Simulation summary

Task: estimate the PBE result for Ag9InSn2 (space group P2) (remark: doubtful: it includes the strain energy of another functional's geometry).
Answer: enthalpy of formation 0.0 eV/atom

Task: estimate the r²SCAN+rVV10 result for ScSbSeTe2 (space group Cm) (remark: doubtful: it includes the strain energy of another functional's geometry).
Answer: enthalpy of formation -0.8 eV/atom

Q: What does PBEsol give for lanthanum scandium aluminum oxide (La2ScAlO6) (space group R-3) (remark: doubtful: it includes the strain energy of another functional's geometry)?
A: The enthalpy of formation is -3.5 eV/atom.

Task: estimate the r2SCAN result for ordered Hf0.5Zr0.5N (space group P4/mmm) (remark: doubtful: it includes the strain energy of another functional's geometry).
Answer: enthalpy of formation -2.0 eV/atom

Task: estimate the LDA result for Mn3PtRu2Sb3 (space group P3m1) (remark: doubtful: it includes the strain energy of another functional's geometry).
Answer: enthalpy of formation 0.1 eV/atom

Q: What does r2SCAN give for nickel bromide (space group P-3m1) (started as C2/m) (remark: doubtful: it includes the strain energy of another functional's geometry)?
A: The enthalpy of formation is -0.8 eV/atom.
In experiments on it, the formation enthalpy is -212 kJ/mol (CdI2 type).

Q: What does PET-MAD-S 1.6 (machine-learned potential) give for Ba2Hf2P3F3 (space group P-6m2)?
A: The enthalpy of formation is -2.2 eV/atom.

Task: estimate the PBEsol result for Mg2Ag3In3 intermetallic (space group P-6m2) (remark: doubtful: it includes the strain energy of another functional's geometry).
Answer: enthalpy of formation -0.1 eV/atom

Q: What does PET-OMat-S+D3(BJ) (machine-learned potential) give for Bi3SbSTe5 (space group P1)?
A: The enthalpy of formation is -0.2 eV/atom.

Q: What does PBEsol give for copper aluminum tin oxide (CuAlSn2O6) (space group Pmm2)?
A: The enthalpy of formation is -1.5 eV/atom.

Q: What does LDA give for iron manganese boride (FeMnB8) (space group P2/m) (remark: doubtful: it includes the strain energy of another functional's geometry)?
A: The enthalpy of formation is -0.3 eV/atom.

Q: What does PBEsol give for ordered GeS0.2Se0.4Te0.4 (space group Imm2)?
A: The enthalpy of formation is -0.2 eV/atom.

Q: What does r2SCAN give for magnesium cadmium copper oxide (MgCd2CuO4) (space group P3m1) (remark: doubtful: it includes the strain energy of another functional's geometry)?
A: The enthalpy of formation is -1.4 eV/atom.

Task: estimate the PBE+D3(BJ) result for bismuth vanadium selenide (BiVSe4) (space group P-6m2).
Answer: enthalpy of formation -0.2 eV/atom

Q: What does PBE give for Y2Ag2MgSn intermetallic (space group P3m1)?
A: The enthalpy of formation is -0.4 eV/atom.

Q: What does MACE-MPA-0 (machine-learned potential) give for barium tin oxide (Ba3Sn2O7) (space group I4/mmm)?
A: The enthalpy of formation is -2.4 eV/atom.